Simulation summary

Zn2SnSiAs4 (I-42m), at 1.5 GPa by r2SCAN meta-GGA (remark: without LO-TO splitting) → highest phonon wavenumber at q = 0 (without LO–TO splitting) 418 cm-1
Ti₂VC₃ (P3̄m1) by r2SCAN meta-GGA → bulk resistivity at room temperature 33.9 μΩ cm